Simulation summary

We ran r2SCAN meta-GGA on Cs8S2TeSe (space group C2/m) and found that its m<sub>e</sub>* is 0.35 m_e. When Sr2ZnPBi (space group P21/m) is calculated with HISS+SOC (remark: doubtful), the m<sub>e</sub>* is 0.13 m_e.